First-principles data

Compound; System; Functional; Remark; log10 of the forward rate constant in s⁻¹ at 200 °C; log10 of the forward rate constant in s⁻¹ at 300 °C; log10 of the forward rate constant in s⁻¹ at 400 °C; log10 of the probability of reaction per impinging gas molecule at 300 °C, provided the layer does not block it
the reaction Rh(C2H4)2(acac)* → Rh(CH3C(O)CHC(CH2)O)(C2H4)2* + H* on Rh(211) precovered with 7.9 NH per nm²; 1.78 nm² cell, acac: acetylacetonate; harmonic transition-state theory on optB88-vdW//rev-vdW-DF2; "the same calculation in rev-vdW-DF2 missed its lab check on clean surfaces' barriers; may be too fast, as any rise to the separated fragments isn't counted"; -0.5; 1.7; 3.2; -4.3